We ran r2SCAN ΔSCF on r2SCAN+rVV10 geometries on a surface F atom (bonded to Hf; 0.5 Å below the adsorbate-free surface's top heavy atom) beside reacted AlHMe2 (split into CH3Al (on F) and CH4 (with no bond to the surface)) on surface-fluorinated (-111)-oriented monoclinic HfO2 (fluorine areal density 18.3 nm⁻²) (coverage 0.76 per nm²) (remark: its lab check passed, but had no case like this; the surface is metastable, as it has a lower form; other products may be lower) and found that its E_B(F 1s) (adsorbate-free surface E_vac = 0, calibrated to one experimental line) is 691.27 eV.